Calculated properties

## Ru at the fcc Rh Σ5 (210)[001] symmetric tilt GB, areal solute density 1/0.81 nm⁻²
RPBE results
remark: the same calculation in r2SCAN missed its lab check
segregation energy from a substitutional site in bulk Rh (negative if bound) (most stable site): -0.05 eV